Simulation summary

reaction 5 Ti(CH3CH(CH3)O)4(g) + 3 SiH4(g) → Ti5Si3(s) + 20 CH3C(CH3)O(g) + 16 H2(g) by rev-vdW-DF2 (remark: this method missed its lab check, putting depositions too far uphill) -> electronic reaction energy 29.32 eV, reaction free energy with each gas at 1 bar (200 °C) 5.48 eV, reaction free energy with each gas at 1 bar (300 °C) 1.28 eV, reaction free energy with each gas at 1 bar (400 °C) -2.93 eV